First-principles data

the exchange reaction SiH(CH3)2(N(CH3)2) (g) + BH3 (g) → SiH2(CH3)(N(CH3)2) (g) + BH2CH3 (g) was studied in PW6B95-D3(BJ)//ωB97X-D3(BJ) (remark: not checked against measurements), where its reaction enthalpy at 298 K equals -11.7 kJ/mol.